Computed values

At the CCSD(T)//ωB97X-D3(BJ) level, the electron-induced heterolysis SiO(OH) → SiO⁺ + OH⁻ in the gas phase (remark: not checked against measurements) shows a 0 K thermochemical threshold energy of 12.33 eV. According to r²SCAN-D4//ωB97X-D3(BJ), the gas-phase dissociation WCl5(PMe3) → WCl5 + PMe3 (remark: not checked against measurements) has a 0 K bond dissociation energy of 1.52 eV. At the DFT-r2SCAN level, an extra Ru atom in hydrogenated amorphous silicon carbonitride (SiCN:H) with 39% H (charge -1, mean over cells' lowest sites) (remark: this method missed its lab check; the glass is a bond-switching model) shows a shortest interatomic distance from Ru of 1.78 Å. According to RPBE//rev-vdW-DF2, the dissociation of adsorbed Mo(NH) into adsorbed MoN and H on Mo/N-terminated β-Mo2N(001) (remark: this method puts whole depositions too far uphill; the program warned about an electronic state) has a reaction energy for separately adsorbed reactants and products of -0.07 eV.